Simulation summary

GGA-PBEsol gives a two-dimensional crystal of WPt2Te6 a mean NN distance of 2.699 Å, a height difference Δz between the highest and lowest atoms of 3.278 Å, a unit-cell parameter a of 6.513 Å and a mean Te-site bond distance (CN = 3) of 2.720 Å. GGA-PBEsol gives tellurium in Pm-3m (+4.5% shear strain between [110] and [001]) a mean NN distance of 3.152 Å, a minimum distance from Te to its nearest neighbors of 3.152 Å and a longest Te bond length in the first coordination shell of 3.153 Å. LDA predicts that TiSnS4 in I-4 (+3% uniaxial strain along [001], other dimensions held) has a mean NN distance of 2.277 Å, a minimum distance from S to its nearest neighbors of 2.251 Å and a longest S bond length in the first coordination shell of 2.408 Å. r2SCAN+D3(BJ) gives NbMo3Se8 in Pmm2 (-2.25% biaxial strain in the (001) plane, other dimensions held) a mean NN distance of 2.523 Å, a minimum distance from Mo to its nearest neighbors of 2.517 Å and a longest Mo bond length in the first coordination shell of 2.533 Å. r²SCAN gives W3Al5 in Pmmm (on the lattice of Ta3Al5) a mean NN distance of 2.782 Å and a mean W-site bond distance (CN = 12) of 2.836 Å. r2SCAN+D3(BJ) gives orthorhombic SiP2 in Pbam (+1.5% shear strain between [010] and [001]) a mean NN distance of 2.241 Å, a minimum distance from P to its nearest neighbors of 2.233 Å and a longest P bond length in the first coordination shell of 2.327 Å. GGA-PBEsol gives PdNi in R-3m (on the lattice of CoNi) a mean NN distance of 2.440 Å and a mean Pd-site bond distance (CN = 12) of 2.447 Å. rev-vdW-DF2 gives B2NAs in P-6m2 (on the lattice of B2NP) a mean NN distance of 1.688 Å and a mean As-site bond distance (CN = 3) of 1.688 Å. GGA-PBE predicts that Zn4SbB3O10 in Cm (+3% uniaxial strain along [100], other dimensions held) has a mean NN distance of 1.594 Å, a minimum distance from B to its nearest neighbors of 1.380 Å and a longest B bond length in the first coordination shell of 1.401 Å. GGA-PBEsol predicts that a two-dimensional crystal of NbMoS3Se (-1% biaxial strain in its plane) has a mean NN distance of 2.425 Å, a height difference Δz between the highest and lowest atoms of 3.284 Å, a minimum distance from Mo to its nearest neighbors of 2.394 Å and a longest Mo bond length in the first coordination shell of 2.535 Å. r²SCAN predicts that Nb3Mo3AgAl in Pmm2 (+2.4% uniaxial strain along [010], other dimensions held) has a mean NN distance of 2.569 Å, a minimum distance from Mo to its nearest neighbors of 2.438 Å and a longest Mo bond length in the first coordination shell of 3.186 Å. LDA gives a two-dimensional crystal of IrAsI (+1.5% biaxial strain in its plane) a mean NN distance of 2.539 Å, a height difference Δz between the highest and lowest atoms of 2.721 Å, a minimum distance from As to its nearest neighbors of 2.417 Å and a longest As bond length in the first coordination shell of 2.417 Å. r²SCAN predicts that SnV2CGe2 in I-4m2 (on the lattice of SnSi2CGe2) has a mean NN distance of 2.247 Å and a mean V-site bond distance (CN = 2) of 1.936 Å. GGA-PBE gives a two-dimensional crystal of MoReSe4 (on the lattice of MoReS4) a mean NN distance of 2.518 Å, a height difference Δz between the highest and lowest atoms of 3.684 Å and a mean Se-site bond distance (CN = 3) of 2.537 Å. GGA-PBE gives GaAlAsSb in P3m1 (+1.6% uniaxial strain along [0001], other dimensions held) a mean NN distance of 2.562 Å, a minimum distance from Sb to its nearest neighbors of 2.636 Å and a longest Sb bond length in the first coordination shell of 2.735 Å. GGA-PBEsol predicts that ScTiCu2 in P4/mmm (-3.6% biaxial strain in the (001) plane, other dimensions held) has a mean NN distance of 2.603 Å, a minimum distance from Cu to its nearest neighbors of 2.558 Å and a longest Cu bond length in the first coordination shell of 3.006 Å.